According to optB88-vdW, bismuth dioxide (BiO2) [P4_2/mnm] (initial structure: rutile) has an energy of formation of -1.07 eV/atom. According to MACE-MPA-0 (machine-learned potential), Sn4Cd2STe5 [P3m1] has an energy of formation of -0.33 eV/atom. At the r²SCAN+rVV10 level, Tl2MnFCl3 [Immm] (remark: not the ground state; doubtful: it includes the strain energy of another functional's geometry) shows an energy of formation of -1.67 eV/atom. At the MACE-MPA-0 (machine-learned potential) level, TiMnPtZn [I-4m2] (remark: doubtful) shows an energy of formation of -0.47 eV/atom. According to WC, BaSb4O6 [P4/mmm] has an energy of formation of -1.29 eV/atom. According to HSE06, La3Zn4Si2 [P-62m] has an energy of formation of -0.54 eV/atom. At the r2SCAN level, RuPdNi2B2 [Fmm2] shows an energy of formation of -0.05 eV/atom. At the r2SCAN level, La2Mg5Si3 [P4mm] shows an energy of formation of -0.42 eV/atom. According to MACE-MPA-0 (machine-learned potential), Y4LaIn3O12 [P-1] has an energy of formation of -2.86 eV/atom. According to LAK, AgCd2GaSe4 [Pm] has an energy of formation of -0.63 eV/atom. At the PBEsol+D3(BJ) level, In2Si4O11 [P-1] (remark: doubtful: it includes the strain energy of another functional's geometry) shows an energy of formation of -2.25 eV/atom. At the rVV10 level, In4SeS2 [R-3m] shows an energy of formation of -0.47 eV/atom. At the PET-OMAD-S (machine-learned potential) level, AuCu2GaS4 [P1] shows an energy of formation of -0.32 eV/atom. According to PBEsol, RbNa2P [Pmmn] has an energy of formation of -0.27 eV/atom. At the r2SCAN level, NbNi2 [Immm] shows an energy of formation of -0.21 eV/atom. At the r2SCAN level, MnCo2Pt5 [Cmmm] (remark: doubtful: it includes the strain energy of another functional's geometry) shows an energy of formation of -0.25 eV/atom. According to SevenNet-l3i5 (machine-learned potential), IrTaO4 [P2/c] has an energy of formation of -1.82 eV/atom. At the r²SCAN-L level, TaMoAuAl5 [Pmm2] shows an energy of formation of -0.31 eV/atom. At the r2SCAN level, CsSnSb [P6_3mc] shows an energy of formation of -0.44 eV/atom. At the r2SCAN level, KPdF3 [Pm-3m] shows an energy of formation of -2.07 eV/atom. According to r²SCAN+D3(BJ), GaAlSTeSe [P1] (ordering with P1 symmetry, 43% of pairs unlike) (remark: doubtful: it includes the strain energy of another functional's geometry) has an energy of formation of -0.77 eV/atom. According to PBEsol, KVSe2O8 [C2/m] has an energy of formation of -1.27 eV/atom. According to LDA, In5GaN4Sb2 [Pmm2] has an energy of formation of -0.22 eV/atom. According to AM05, Li4SiGeS6 [P1] has an energy of formation of -1.03 eV/atom.